1. Nb2W2CN3 (space group Pm), Ti_W center (next to 2 C and 4 N), 1 in 6: PBEsol density of states within about 0.4 eV of the Fermi energy 0.113 states/eV per atom
2. Si2CN4 (space group Aea2), (100) surface, 5.5 Å film: PBEsol electron affinity χ 2.9 eV
3. TiNbSi4 (space group F222): PBE density of states within about 0.4 eV of the Fermi energy 0.278 states/eV per atom
4. (110)-oriented VNiSi surface (space group F-43m), 5.7 Å film: PBEsol magnetic moment 0.1 μB/atom
5. BaNiS2 (space group P4/nmm), Al_Ni center, 25% Al: PBE lattice constant a 4.478 Å, c lattice constant 9.014 Å, average distance from the dopant site to its 5 nearest neighbors 2.364 Å, ΔV/V (per-atom volumes) 3.611 %
6. Ga3PAs2 (space group P3m1): PBE0@PBE theoretical smallest direct gap 2.358 eV
7. (11-20)-oriented Al3As2Sb surface (space group P3m1), 8.3 Å film: HSE06@PBE ionization potential (IP) 5.4 eV
8. Sn2Ge3Si3 (space group Cm), As_Si center (next to 2 Ge, 1 Si and 1 Sn), 8.33% As: PBE lattice constant a 13.82 Å, b-axis lattice constant 4.107 Å, c lattice constant 7.288 Å, average distance from the dopant site to its 4 nearest neighbors 2.636 Å, ΔV/V (per-atom volumes) 0.792 %